We ran vdW-DF2 on H2O adsorbed on bare Cu(110) (coverage 0.93 per nm², intact) and found that its shortest bond from adsorbate O to surface Cu is 2.29 Å.